Simulation summary

SiO2(101) (α-cristobalite, 4.9 single silanols/nm²), reaction O-SiH2(NEt2)* + H2O2 → O-SiH2(OOH)* + HNEt2 (co-reactant's ligand exchange; following O-H* + SiH2(NEt2)2 → O-SiH2(NEt2)* + HNEt2; the grafted Si is bonded to one O of the surface), computational cell spanning 1.63 nm^2 by HSE06-D3(BJ)//r2SCAN+rVV10 (remark: other bonds change too) -> computed gap of the thin slab with its surface states (after the step, with any gaseous product gone) 7.14 eV, highest occupied level of the slab (after the step, with any gaseous product gone, relative to vacuum) -8.51 eV, lowest unoccupied level of the slab (after the step, with any gaseous product gone, relative to vacuum) -1.38 eV
Ge(100)-(2×1), with one H on each dimer atom, etch step Br2(g) → Br (held as an anion, near the surface but with no covalent bond to it) + Br (on a further Ge and a further Ge), with the surface's Ge-Ge parted (the first reaction of Br2 near the Ge-Ge back bond of (*Ge)2GeBr2; once the site has reacted with 1 HBr), 1.28 nm² cell by r2SCAN+rVV10 (remark: its k-points omit Γ, so the gap may be too wide) -> computed gap of the thin slab with its surface states (before the step) 1.48 eV, computed gap of the thin slab with its surface states (at the transition state) 1.12 eV, computed gap of the thin slab with its surface states (with the products adsorbed) 1.32 eV
m-HfO2(-111) surface, adsorbate-free, reaction H2O → OH* + H* (dissociative adsorption), computational cell spanning 1.31 nm^2 by r2SCAN+rVV10 -> computed gap of the thin slab with its surface states (before the step) 4.52 eV, computed gap of the thin slab with its surface states (at the transition state) 4.53 eV, computed gap of the thin slab with its surface states (with the products adsorbed) 4.53 eV
Si(100)-2×1 fully terminated by H–Si–Si–H dimers, reaction Si-H* + PO(OMe)3 → Si-PO(OMe)2* + MeOH (ligand exchange on a hydrogen-ended surface), computational cell spanning 1.18 nm^2 by HSE06-D3(BJ)//r2SCAN+rVV10 (remark: its k-points omit Γ, so the gap may be too wide) -> computed gap of the thin slab with its surface states (before the step) 2.12 eV, highest occupied level of the slab (before the step, relative to vacuum) -5.50 eV, lowest unoccupied level of the slab (before the step, relative to vacuum) -3.38 eV, computed gap of the thin slab with its surface states (at the transition state) 2.11 eV, computed gap of the thin slab with its surface states (after the step, with any gaseous product gone) 2.12 eV, highest occupied level of the slab (after the step, with any gaseous product gone, relative to vacuum) -5.18 eV